Computed values

| Crystal | System | Theory | Remark | Result |
|---|---|---|---|---|
| amorphous As2Se3 network | reaction As-Se + HCl → As-Cl + H-Se of one molecule with one As-Se bond, at one 2.42 Å bond picked as typical, with the attacked As bonded to 3 Se, and the leaving Se to 2 As at an angle of 100° to the bond | PBE0-D3(BJ) on r2SCAN+rVV10 geometries | a learned potential made the glass; a higher saddle may lie on the way | calculated E_LUMO − E_HOMO at Γ for the TS cell 2.21 eV |
| amorphous TiO2 network | reaction Ti-O + HBr → Ti-Br + H-O of one molecule with one Ti-O bond, at one 1.92 Å bond picked for a low transition state, with the attacked Ti bonded to 5 O, and the leaving O to 3 Ti at angles of 101° and 131° to the bond | PBE0-D3(BJ) on r2SCAN+rVV10 geometries | a learned potential made the glass; the molecule falls apart with no barrier; the attacked bond doesn't fully break | calculated cell bandgap at the Γ point after the reaction 4.20 eV |
| amorphous InGaZnO4 | reaction Zn-O + HBr → Zn-Br + H-O of one molecule with one Zn-O bond, at one 1.97 Å bond picked as typical, with the attacked Zn bonded to 4 O, and the leaving O to 1 Zn, 1 Ga and 2 In at angles of 104°, 106° and 112° to the bond | PBE0-D3(BJ) on r2SCAN+rVV10 geometries | a learned potential made the glass; the molecule falls apart with no barrier | calculated cell bandgap at the Γ point after the reaction 3.35 eV |
| SiOCN (amorphous, 11 at% H, model formula Si40O40N18C10H14) | reaction Si-N + HBr → Si-Br + H-N of one molecule with one Si-N bond, at one 1.78 Å bond picked as typical, with the attacked Si bonded to 1 O, 2 N and 1 C, and the leaving N to 3 Si at angles of 109° and 126° to the bond | PBE0-D3(BJ) on r2SCAN+rVV10 geometries | the glass is a bond-switching model | calculated Eg(Γ) before the molecule arrives 6.04 eV; calculated Γ-point band gap of the supercell in the pre-reaction complex 6.04 eV |
| a-BN with sp² hybridization | reaction B-N + HCl → B-Cl + H-N of one molecule with one B-N bond, at one 1.45 Å bond picked for a low transition state, with the attacked B bonded to 3 N, and the leaving N to 3 B at angles of 112° and 115° to the bond | PBE0-D3(BJ) on r2SCAN+rVV10 geometries | the glass is a bond-switching model | calculated Eg(Γ) before the molecule arrives 4.03 eV; calculated Γ-point band gap of the supercell in the pre-reaction complex 4.01 eV |
| Si-rich hydrogenated amorphous silicon nitride (a-SiN:H, 13 at.% H, Si52N56H16 supercell) | reaction Si-Si + HCl → Si-Cl + H-Si of one molecule with one Si-Si bond, at one 2.28 Å bond picked as typical, with the attacked Si bonded to 2 N and 2 Si, and the leaving Si to 2 N and 2 Si at angles of 86°, 102° and 119° to the bond | r2SCAN+rVV10 | the glass is a bond-switching model; the highest of 2 saddles; the attacked bond doesn't fully break | calculated E_LUMO − E_HOMO at Γ for the TS cell 1.74 eV |
| amorphous SiO2 with one OH group to six Si (modelled as Si36O75H6) | reaction Si-O + CH3OH → Si-OCH3 + H-O of one molecule with one Si-O bond, at one 1.62 Å bond picked as typical, with the attacked Si bonded to 4 O, and the leaving O to 2 Si at an angle of 128° to the bond | PBE0-D3(BJ) on r2SCAN+rVV10 geometries | the glass is a bond-switching model | calculated Eg(Γ) before the molecule arrives 8.18 eV; calculated Γ-point band gap of the supercell in the pre-reaction complex 7.49 eV; calculated cell bandgap at the Γ point after the reaction 7.64 eV |
| phosphosilicate glass (P/Si molar ratio 0.125, simulated as Si32P4O74) | reaction Si-O + H2S → Si-SH + H-O of one molecule with one Si-O bond, at one 1.62 Å bond picked for a low transition state, with the attacked Si bonded to 4 O, and the leaving O to 2 Si at an angle of 132° to the bond | PBE0-D3(BJ) on r2SCAN+rVV10 geometries | the glass is a bond-switching model | calculated Eg(Γ) before the molecule arrives 7.85 eV; calculated Γ-point band gap of the supercell in the pre-reaction complex 5.96 eV; calculated E_LUMO − E_HOMO at Γ for the TS cell 7.20 eV; calculated cell bandgap at the Γ point after the reaction 6.64 eV |
| amorphous H12Si108 (a-Si:H, 10 at.% H) | reaction Si-Si + H2S → Si-SH + H-Si of one molecule with one Si-Si bond, at one 2.36 Å bond picked as typical, with the attacked Si bonded to 4 Si, and the leaving Si to 4 Si at angles of 88°, 102° and 111° to the bond | PBE0-D3(BJ) on r2SCAN+rVV10 geometries | a learned potential made the glass | calculated Eg(Γ) before the molecule arrives 2.23 eV; calculated Γ-point band gap of the supercell in the pre-reaction complex 2.32 eV; calculated E_LUMO − E_HOMO at Γ for the TS cell 2.13 eV; calculated cell bandgap at the Γ point after the reaction 1.60 eV |
| Si28B6P4O75 glass (a borophosphosilicate with Si, B and P in the atomic proportions 14:3:2) | reaction P-O + HBr → P-Br + H-O of one molecule with one P-O bond, at one 1.56 Å bond picked as typical, with the attacked P bonded to 4 O, and the leaving O to 1 P and 1 Si at an angle of 143° to the bond | PBE0-D3(BJ) on r2SCAN+rVV10 geometries | the glass is a bond-switching model | calculated Eg(Γ) before the molecule arrives 7.73 eV; calculated Γ-point band gap of the supercell in the pre-reaction complex 7.03 eV; calculated E_LUMO − E_HOMO at Γ for the TS cell 5.34 eV; calculated cell bandgap at the Γ point after the reaction 7.46 eV |
| amorphous HfAl2O5 network | reaction Hf-O + HBr → Hf-Br + H-O of one molecule with one Hf-O bond, at one 2.04 Å bond picked for a low transition state and for a low product, with the attacked Hf bonded to 7 O, and the leaving O to 3 Hf at angles of 99° and 111° to the bond | PBE0-D3(BJ) on r2SCAN+rVV10 geometries | a learned potential made the glass; the molecule falls apart with no barrier | calculated cell bandgap at the Γ point after the reaction 6.17 eV |
| amorphous Zn2SiO4 network | reaction Si-O + NH3 → Si-NH2 + H-O of one molecule with one Si-O bond, at one 1.64 Å bond picked as typical, with the attacked Si bonded to 4 O, and the leaving O to 1 Si and 2 Zn at angles of 121° and 125° to the bond | PBE0-D3(BJ) on r2SCAN+rVV10 geometries | a learned potential made the glass; the highest of 2 saddles; a higher saddle may lie on the way | calculated E_LUMO − E_HOMO at Γ for the TS cell 5.05 eV |